DFT results

Q: What does r2SCAN+rVV10 give for MeSH adsorbed on bare Si(100), with buckled dimers (p(2×2)) (coverage 0.85 per nm², intact) (remark: this method missed its lab check; at best metastable, as a reacted form is lower in r2SCAN+rVV10)?
A: The binding energy to the surface (negative if bound) is -1.34 eV.

Task: estimate the optB88-vdW//rev-vdW-DF2 result for CH3NCCH2 on Al/Sc-terminated Al3Sc(111) (remark: the same calculation in rev-vdW-DF2 missed its lab check).
Answer: ΔE_ads (negative for stable adsorption) -2.60 eV and ΔE_f (vs. CH4(g), NH3(g), H2(g)) 2.42 eV

Q: What does HSE06-D3//r2SCAN+rVV10 give for trimethylsiloxy-functionalized α-cristobalite SiO2(101) (2.4 OSiMe3 and 2.4 OH per nm²) with adsorbed TaCl5 (0.61 intact molecules per nm²) (remark: not checked against measurements; distant slab atoms move, so it may depend on the cell's size; one of several forms of this termination)?
A: The binding energy to the surface (negative if bound) is -1.00 eV.

Task: estimate the r2SCAN+rVV10 result for hexafluorobutadiene adsorbed on bare NiSi(010), in the setting Pnma, whose b is the shortest axis (0.89 intact molecules per nm²) (remark: not checked against measurements; the thin slab distorts; the surface is metastable, as it has a lower form; at best metastable, as a reacted form is lower in r2SCAN+rVV10).
Answer: binding energy to the surface (negative if bound) -2.75 eV

Q: What does RPA+rSE@PBEsol//r2SCAN+rVV10 give for GaMe3 adsorbed on fluorinated monoclinic HfO2(-111), with 18.3 F per nm² (coverage 0.76 per nm², intact) (remark: not checked against measurements; the surface is metastable, as it has a lower form)?
A: The binding energy to the surface (negative if bound) is -0.57 eV.

Task: estimate the r2SCAN+rVV10 result for PH3 on an amorphous Si2N2O substrate functionalized with NH2 (1.7/nm²), OH (3.4/nm²) and NH (3.4/nm²) (0.85 intact molecules per nm²) (remark: not checked against measurements; one small patch, and a learned potential made the glass; the surface is metastable, as it has a lower form).
Answer: binding energy to the surface (negative if bound) -0.34 eV

Task: estimate the optB88-vdW//rev-vdW-DF2 result for CH2F2 on Ir(211) (remark: the same calculation in rev-vdW-DF2 missed its lab check).
Answer: ΔE_ads (negative for stable adsorption) -0.34 eV and ΔE_f (vs. HF(g), CH4(g), H2(g)) 1.31 eV

Q: What does rev-vdW-DF2 give for H2 adsorbed on Ru(0001) precovered with 1.3 dmpd per nm² (1.59 nm² cell, dmpd: 2,4-dimethylpentadienyl) (remark: this method missed its lab check on clean surfaces)?
A: The ΔE_ads (negative for stable adsorption) is -0.54 eV.

Q: What does ωB97M-V//r2SCAN+rVV10 give for SF4 adsorbed on the hydroxylated anatase TiO2 (001) surface (4.7 terminal OH nm⁻²) (0.78 intact molecules per nm²) (remark: not checked against measurements; the real surface's reconstruction is left out; at best metastable, as a reacted form is lower in r2SCAN+rVV10)?
A: The binding energy to the surface (negative if bound) is -0.48 eV.

Task: estimate the rev-vdW-DF2 result for atomic O adsorbed on TiN(111), with a full layer of O in the places of the next N, and H on one O in three (coverage 1.08 per nm²) (remark: not checked against measurements; an idealized termination; a bond of the surface opens).
Answer: binding energy to the surface (negative if bound) -6.27 eV and adsorption energy with respect to 1/2 O2(g) -3.18 eV

Q: What does RPBE//rev-vdW-DF2 give for AlF2I adsorbed on the Al-terminated Al3Ta(110) surface (remark: the same calculation in rev-vdW-DF2 missed its lab check)?
A: The ΔE_ads (negative for stable adsorption) is -1.75 eV and the formation energy ΔE_f with respect to solid aluminum and gaseous HF, HI and H2 is -4.99 eV.

Task: estimate the RPBE//rev-vdW-DF2 result for CH3CH2CH2CH3 on Rh(111) (remark: the same calculation in rev-vdW-DF2 missed its lab check).
Answer: ΔE_ads (negative for stable adsorption) 0.38 eV and formation energy ΔE_f with respect to gaseous CH4 and H2 2.77 eV